{"formula": "NiRhZnIn", "sg": "Pmmm", "xc": "DFT (r2SCAN)", "width of the hyperbolic region [eV]": 0.00, "mean imaginary part of the interband dielectric function from 800 to 2500 nm": 35}
{"formula": "Pd12GaSb3", "sg": "P4/mmm, #123", "xc": "DFT (r2SCAN)", "shortest Pd–Ga distance [Å]": 2.75, "closest Pd–Pd contact distance [Å]": 2.75, "shortest Pd–Sb distance [Å]": 2.79}
{"formula": "Sr2SnBiP", "sg": "P2_1/m, #11", "xc": "r2SCAN+rVV10", "Vzz at the Sn nucleus [×10²¹ V/m²]": -12.8, "quadrupole asymmetry parameter for tin": 0.15, "Vzz at the Bi nucleus [×10²¹ V/m²]": -76.0, "quadrupole asymmetry parameter for bismuth": 0.14, "magnitude of the Bi quadrupole coupling constant [MHz]": 775, "highest Bi NQR frequency [MHz]": 129}
{"formula": "Y2Rh6Si", "sg": "Fm-3m", "xc": "DFT (r2SCAN)", "K0 [GPa]": 176}
{"formula": "Y3ZrO", "sg": "Pm-3m, #221", "xc": "DFT (r2SCAN)", "average Bader charge of Y [e]": 1.06, "average Bader charge of Zr [e]": -1.61, "average Bader charge of O [e]": -1.58}
{"formula": "RbSr2LaBr8", "sg": "P2/m", "xc": "r2SCAN+rVV10 shifted to the HSE06 gap", "direct absorption onset at α = 1 μm⁻¹ [eV]": 5.61, "calculated blueshift of the absorption onset from the bandgap [eV]": 0.40, "direct absorption onset at α = 10 μm⁻¹ [eV]": 6.02, "α_direct at λ = 589 nm [per μm]": 0.00, "ideal solar conversion efficiency of a 0.5 micron thick PV cell without phonon-assisted absorption [%]": 0.0}
{"formula": "Sr3TaAs4", "sg": "Pnma", "xc": "r2SCAN+rVV10", "density of states at the Fermi level [per eV per atom]": 0.10}
{"formula": "Ti6WFe5", "sg": "Immm, #71", "xc": "DFT (r2SCAN)", "saturation magnetization [T]": 0.22, "spin polarization at the Fermi level [%]": -35}
{"formula": "YMg2Au", "sg": "Cmcm, #63", "xc": "DFT (r2SCAN)", "stiffness matrix element C44 [GPa]": 27.3, "stiffness matrix element C55 [GPa]": 56.6, "stiffness matrix element C66 [GPa]": 34.6}
{"formula": "Mg2PdSi", "sg": "R3m, #160", "xc": "DFT (r2SCAN)", "wavelength at the reflectance minimum [nm]": 400, "reflectance at the local minimum of the reflection spectrum [%]": 40}
{"formula": "ScAlCr2S6", "sg": "R3", "xc": "hybrid DFT (HSE06)", "calculated minimum vertical gap between the valence and conduction bands [eV]": 1.96}
{"formula": "Sr2Ir5Si4", "sg": "Fmmm, #69", "xc": "DFT (r2SCAN)", "average volume of strontium atoms by Bader partitioning [Å^3]": 17.3, "average volume of iridium atoms by Bader partitioning [Å^3]": 23.4, "average volume of silicon atoms by Bader partitioning [Å^3]": 11.6}
{"formula": "Ba4CaMo3O12", "sg": "Immm, #71", "xc": "r2SCAN+U shifted to the HSE06 gap", "n (E ∥ a, λ = 589 nm)": 2.70, "refractive index along the b axis at 589 nm": 2.48, "nc(589 nm)": 1.92}
{"formula": "Cu5Mg4Te3O18", "sg": "C2/c, #15", "xc": "r2SCAN+U", "copper 3d occupation number per atom": 9.2, "VBM-referenced center of mass of the occupied Cu 3d partial DOS [eV]": -3.48, "tellurium 5s occupation number per atom": 0.7, "VBM-referenced center of mass of the occupied Te 5s partial DOS [eV]": -10.08, "tellurium 5p occupation number per atom": 1.2, "VBM-referenced center of mass of the occupied Te 5p partial DOS [eV]": -6.05}
{"formula": "C12H20MgN2", "sg": "P-1, #2", "xc": "r2SCAN+rVV10 shifted to the HSE06 gap", "calculated blueshift of the absorption onset from the bandgap [eV]": 0.03, "direct absorption onset at α = 10 μm⁻¹ [eV]": 2.84, "α_direct at λ = 589 nm [per μm]": 0.00, "ideal solar conversion efficiency of a 0.5 micron thick PV cell without phonon-assisted absorption [%]": 7.4}
{"formula": "ZnCoAs2O7", "sg": "P2_1/c, #14", "xc": "r2SCAN+U", "electron effective mass at 4° from the normal to the ab plane [mₑ]": 0.35, "effective electron mass at 4° to the a direction [mₑ]": 0.36, "electron effective mass me* along the b direction [mₑ]": 0.40}
{"formula": "CuAsO3", "sg": "Pmma, #51", "xc": "hybrid DFT (HSE06)", "calculated minimum vertical gap between the valence and conduction bands [eV]": 1.10}
{"formula": "La2AuZn", "sg": "Pmma, #51", "xc": "DFT (r2SCAN)", "average Bader charge of La [e]": 1.32, "average Bader charge of Au [e]": -1.57, "average Bader charge of Zn [e]": -1.07}
{"formula": "MgZrBi", "sg": "P4/nmm, #129", "xc": "DFT (r2SCAN)", "volume per atom [Å³ per atom]": 24}
{"formula": "CsInF4·2H2O", "sg": "C2/c", "xc": "r2SCAN shifted to the HSE06 gap", "direct absorption onset at α = 1 μm⁻¹ [eV]": 7.80, "calculated blueshift of the absorption onset from the bandgap [eV]": 0.58, "direct absorption onset at α = 10 μm⁻¹ [eV]": 8.24, "α_direct at λ = 589 nm [per μm]": 0.00, "ideal solar conversion efficiency of a 0.5 micron thick PV cell without phonon-assisted absorption [%]": 0.0}
{"formula": "ZrIrB4", "sg": "Pbam, #55", "xc": "DFT (r2SCAN)", "volume per atom [Å³ per atom]": 10}
{"formula": "Sr2FePuO6", "sg": "P2_1/c, #14", "xc": "r2SCAN+U shifted to the HSE06 gap", "long-wavelength refractive index": 2.14, "electronic part of the relative permittivity (εel)": 4.57, "n(589 nm)": 2.22, "long-wavelength birefringence": 0.019, "refractive-index anisotropy at 589 nm": 0.022, "direct absorption onset at α = 1 μm⁻¹ [eV]": 2.88}
{"formula": "CsTiF5", "sg": "Immm, #71", "xc": "DFT (r2SCAN)", "volume per atom [Å³ per atom]": 22}
{"formula": "Ba3Si2N4", "sg": "Imma, #74", "xc": "DFT (r2SCAN)", "ε2^inter(3 eV)": 2.9, "ε2^inter(5 eV)": 3.6}